At the PBE0-D3(BJ)/SMD//B3LYP-D4 level, the aqueous cleavage of the Si-H bond of SiF3-H by HF2⁻ with NH4⁺ (associative reaction path, 1 M etchant as a preformed complex, 3 added explicit waters) (remark: this method missed its lab check) shows a Gibbs energy of the fourth intermediate relative to the separated reactants (adduct, 25 °C) of -1.9 kJ/mol, a Gibbs energy of the fifth transition state relative to the separated reactants (Si-H breaks and H transfer, 25 °C) of 7.3 kJ/mol and a Gibbs energy of the product complex relative to the separated reactants (25 °C) of -105.5 kJ/mol.